First-principles data

Task: estimate the HSE result for the La2Ni3Si2 (110) surface [C2/m] (t_film = 10.4 Å).
Answer: electron work function 2.97 eV

Q: What does HSE give for the Y6Ru5Ag (001) surface [Immm] (t_film = 7.2 Å)?
A: The computed band gap Eg is 0.00 eV.

Q: What does r²SCAN give for Cu_Ir (next to 2 In and 10 Ir) in Ir8In [I4/mmm] (1 out of 24)?
A: The density of electronic states g(E) within roughly 0.4 eV on either side of the Fermi level is 1.063 states/eV per atom.

Q: What does N12-SX give for Pb4SnSSe4 [I4/m]?
A: The computed band gap Eg is 0.67 eV.

Q: What does HSE give for the Rb2CaZn2S4 (010) surface [C2/m] (t_film = 7.9 Å)?
A: The computed minimum direct band gap is 2.463 eV.

Task: estimate the r2SCAN+D3(BJ) result for Si_Pd in B2 PdCu [Pm-3m] (1 out of 16).
Answer: density of electronic states g(E) within roughly 0.4 eV on either side of the Fermi level 0.493 states/eV per atom

Q: What does HSE give for zinc-blende carborundum?
A: The computed largest energy gap near the Fermi level is 2.223 eV and the computed HOMO-LUMO energy gap ΔEHL is 2.223 eV.
When it is measured, the band gap is 2.39 eV (cubic, 300 K).

Task: estimate the r²SCAN result for neutral v_S (site 3 of 7) in MgZn7S7Te [P1] (cell size N_atoms = 32).
Answer: computed largest energy gap near the Fermi level 1.329 eV and computed HOMO-LUMO energy gap ΔEHL 1.329 eV

Q: What does HSE give for the CoCu3Al5 (100) surface [I-4m2] (t_film = 4.0 Å)?
A: The density of electronic states g(E) within roughly 0.2 eV on either side of the Fermi level is 0.358 states/eV per atom, the spin polarization ratio near the Fermi energy is -15.52 % and the maximum atom-resolved spin moment is 1.298 μB.

Task: estimate the GGA-PBEsol result for Au substituting for Pt (9-fold site) in HfPt2NiSi4 [Pm] (1 in 8).
Answer: density of electronic states g(E) within roughly 0.4 eV on either side of the Fermi level 0.356 states/eV per atom

Q: What does HSE give for Pb_Au in CuAuO2 [I4122] (1 out of 8)?
A: The density of electronic states g(E) within roughly 0.4 eV on either side of the Fermi level is 0.234 states/eV per atom.

Task: estimate the r2SCAN+D3(BJ)-ATM+SOC result for Ga_Si (site 2 of 2) in Ti5Si4 [P41212] (1 out of 16) (remark: doubtful: it includes the strain energy of another functional's geometry).
Answer: energy of substitution 0.81 eV

Q: What does HSE give for HfTiMoC2N [Imm2]?
A: The computed band gap Eg is 0.00 eV.

Q: What does r²SCAN give for a neutral La vacancy in La2CrGa6 [Fm-3m] (36-atom cell) (remark: not the ground state)?
A: The density of electronic states g(E) within roughly 0.4 eV on either side of the Fermi level is 0.446 states/eV per atom and the spin polarization ratio near the Fermi energy is 7.93 %.

Task: estimate the HSE result for Re substituting for Cd in chalcopyrite CdGeP2 [I-42d] (1 in 10).
Answer: computed largest energy gap near the Fermi level 1.022 eV and computed HOMO-LUMO energy gap ΔEHL 0.000 eV
In experiments on undoped CdGeP2 (I-42d), the band gap is 1.8 eV.

Q: What does HSE give for Pt substituting for Ga in Sc2AgGa [Fm-3m] (1 in 8)?
A: The density of electronic states g(E) within roughly 0.4 eV on either side of the Fermi level is 0.463 states/eV per atom.